[r2SCAN meta-GGA] Ti2MnFe3 (space group P63/mmc), (10-10) surface: workfunction = 4.03 eV
[r2SCAN meta-GGA] epsilon carbide (Fe3C), (0001)-oriented surface: workfunction = 5.10 eV
[r2SCAN meta-GGA] Fe3Sn4 (20-1) surface (space group C2/m, monoclinic): workfunction = 4.29 eV
[r2SCAN meta-GGA] CaCo5P3 (130) surface (space group Cmcm, orthorhombic): workfunction = 4.16 eV